Computed values

Compound	Symmetry	Case	Functional	WF [eV]
Co3Sn2	Pnma	(001) surface, ending in Sn over 3 Co	r2SCAN	4.42
(11-21) BaPd<sub>3</sub>Sn<sub>2</sub> surface	No. 183	top layer Ba, then Pd<sub>2</sub>Sn<sub>2</sub>	r2SCAN	2.77